Calculated properties

Mn segregant at the Σ11 (113)[1-10] STGB in fcc Ir, solute coverage of one atom per 0.86 nm²
functional: r²SCAN
remark: not checked against measurements
free surface segregation energy E_seg (bulk Ir substitutional reference, as-cleaved solute site, exothermic negative): -0.42 eV